Simulation summary

* bare Pd(111), reaction CoCp(CO)2 → Co(C5H5)(CO)* + CO* (dissociative adsorption), 1.05 nm² cell: rev-vdW-DF2//r2SCAN+rVV10 (remark: r2SCAN+rVV10 missed its lab check on barriers; its electronic state is in doubt) transition-state energy relative to the adsorbed state 0.26 eV, ΔE‡ measured from the infinitely separated reactants -2.20 eV, reverse activation energy 0.79 eV
* amorphous In-Zn oxide (In:Zn = 1:2), O atom (neighbours Zn at 1.95 Å (which has 4 O), Zn at 1.98 Å (4 O), In at 2.04 Å (5 O), Zn at 2.06 Å (4 O); 3.08 Å from the defect) at an O vacancy with one H 3.9 Å away (charge -1; as H on metal; the missing O was bonded to 1 In and 3 Zn; the metals nearest to the vacant site are In at 1.7 Å, Zn at 1.8 Å, In at 2.4 Å, In at 2.5 Å and Zn at 3.2 Å): HSE06 on r2SCAN geometries (remark: such values missed their lab check; a learned potential made the glass; it may ionize in a larger cell; metals trap two of the electrons, and in HSE06 such forms are almost never as stable as charge +1; includes a lasting rearrangement of the glass; the sign means little, as η is near 1) nuclear quadrupole coupling constant C_Q of ¹⁷O 3.50 MHz, quadrupolar asymmetry 0.99
* short-circuited Ni(001)/PbZr0.5Ti0.5O3(001)/Ni(001) capacitor with a tetragonal P4mm film, 17 cation planes thick, ending in PbO, ordered alloy, fcc Ni strained to fit the film, single domain: r2SCAN+rVV10 (remark: not checked against measurements; an interface reacted) normalized out-of-plane polarization P/P_bulk in the middle of the film 100 %
* the reaction Ru(C6H6)(chd)(g) + 8 O3(g) → Ru(s) + 12 CO2(g) + 7 H2(g), chd: 1,3-cyclohexadiene: r2SCAN+rVV10//rev-vdW-DF2 (remark: this method missed its lab check, putting depositions too far uphill) electronic energy of reaction -61.58 eV, ΔG_rxn (200 °C, each gas at 1 bar) -68.53 eV, ΔG_rxn (300 °C, each gas at 1 bar) -69.80 eV, ΔG_rxn (400 °C, each gas at 1 bar) -71.08 eV